Computed values

AlLu2NY in P4/mmm | r²SCAN | electronic density of states near the Fermi level (within about 0.4 eV) 0.390 states/eV per atom | energy of mixing ΔE_mix (reference states: Y3AlN and Lu3AlN, both in space group Pm-3m) 6.136 meV per atom
CsCl-type AlIr, substitutional Sb impurity at the Al site, 1 of 16 replaced | v2-sregTM | electronic density of states near the Fermi level (within about 0.4 eV) 0.544 states/eV per atom
ordered Ta1.75Nb0.25N in P3m1, neutral Nb vacancy, calculated in a cell of 48 atoms | r2SCAN+SOC | electronic density of states near the Fermi level (within about 0.4 eV) 0.418 states/eV per atom
Ga4PtSr2Zn3 in P-4m2, neutral Ga vacancy (site 1 of 3), calculated in a cell of 30 atoms | r2SCAN+SOC | electronic density of states near the Fermi level (within about 0.4 eV) 0.416 states/eV per atom
Mg15Y in P-6m2 | LDA | electronic density of states near the Fermi level (within about 0.4 eV) 0.426 states/eV per atom
CaMg5InGa in C2/c | AM05 | electronic density of states near the Fermi level (within about 0.4 eV) 0.353 states/eV per atom
C2PSnTi4 in P-6m2 | HSE06 | electronic density of states near the Fermi level (within about 0.4 eV) 0.271 states/eV per atom
Cr2Nb in P6_3/mmc | r²SCAN | electronic density of states near the Fermi level (within about 0.4 eV) 1.001 states/eV per atom
B2Ti in P-3m1, substitutional Zr impurity at the Ti site, 1 of 18 replaced | r2SCAN+rVV10 | electronic density of states near the Fermi level (within about 0.4 eV) 0.129 states/eV per atom
InMg7Sn2 in I4/mmm | HSEsol | electronic density of states near the Fermi level (within about 0.4 eV) 0.202 states/eV per atom
BaGaGePtSn in Aem2 | TM | electronic density of states near the Fermi level (within about 0.4 eV) 0.364 states/eV per atom
V3WZr2 in R-3m, substitutional Nb impurity at the Zr site, 12.5% Nb doping | PBEsol | electronic density of states near the Fermi level (within about 0.4 eV) 1.327 states/eV per atom
La2MnIr3Si4 in P-4m2 | MS1 | electronic density of states near the Fermi level (within about 0.4 eV) 0.615 states/eV per atom | spin polarisation of the electronic states near the Fermi level -0.98 % | maximum local spin moment 3.330 μ_B
BPTa4 in I422 | SCAN+rVV10 | electronic density of states near the Fermi level (within about 0.4 eV) 0.449 states/eV per atom
Au2Ir3La4Rh in Cm | r²SCAN | electronic density of states near the Fermi level (within about 0.4 eV) 0.575 states/eV per atom | G_VRH 20.11 GPa | Young's modulus (Voigt–Reuss–Hill average) 56.26 GPa | energy of mixing ΔE_mix (reference states: La2Rh2Au and La2Ir2Au, both in space group Cmmm) 0.566 meV per atom | isotropic Poisson ratio (VRH) 0.399 | isotropic aggregate VP 3.216 km/s
purple plague (Al2Au) | AM05 | electronic density of states near the Fermi level (within about 0.4 eV) 0.299 states/eV per atom
Au2Ti in I4/mmm, substitutional W impurity at the Au site, 1 of 18 replaced | r²SCAN | electronic density of states near the Fermi level (within about 0.4 eV) 0.513 states/eV per atom | spin polarisation of the electronic states near the Fermi level 13.07 % | net μ_spin per cell 2.1 μ_B | maximum local spin moment 0.911 μ_B
ordered La3GeTe1.5S0.5 in P-1, neutral La vacancy (next to 1 Ge, 2 S and 3 Te), calculated in a cell of 36 atoms | HSE06 | electronic density of states near the Fermi level (within about 0.4 eV) 0.238 states/eV per atom
CoCuIn2 in P4/mmm | r2SCAN+rVV10 | electronic density of states near the Fermi level (within about 0.4 eV) 0.383 states/eV per atom | maximum local spin moment 1.148 μ_B
ordered InAs0.5Sb0.5 in P4/nmm | HISS | electronic density of states near the Fermi level (within about 0.4 eV) 0.304 states/eV per atom
Ge3In2N8Zn3 in Cmm2, substitutional O impurity at the N site (next to 1 In and 3 Zn), 1 of 16 replaced | r²SCAN | electronic density of states near the Fermi level (within about 0.4 eV) 0.080 states/eV per atom
fluorite O2Pu, substitutional P impurity at the O site, 12.5% P doping | r²SCAN (remark: doubtful) | electronic density of states near the Fermi level (within about 0.4 eV) 0.407 states/eV per atom | spin polarisation of the electronic states near the Fermi level 83.56 %
AlCaPtSr in R3m, substitutional Au impurity at the Pt site, 7.69% Au doping | WC | electronic density of states near the Fermi level (within about 0.4 eV) 0.764 states/eV per atom
Sc4Ag2ZnAl in R-3m, neutral Ag-on-Zn antisite, 32-atom cell | r²SCAN | electronic density of states near the Fermi level (within about 0.4 eV) 0.796 states/eV per atom